Calculated properties

According to PBEsol+DMFT, TiSi2C3 (Imm2) has a largest long-lived d-shell local moment in the paramagnetic state of 0.000 μ_B and a largest unscreened (instantaneous) d-shell local moment of 1.429 μ_B.
According to DFT-r2SCAN, Cr substituting for Zn (4-fold site) in Zn2Mo3O8 (P63mc) (1 in 4) (remark: doubtful: this method may have relaxed the cell to another structure than the given one) has a lattice constant a of 5.758 Å, a c of 10.34 Å, a mean dopant–neighbour distance over the 4 closest atoms of 1.868 Å and an atomic volume change ΔΩ/Ω0 of -0.250 %.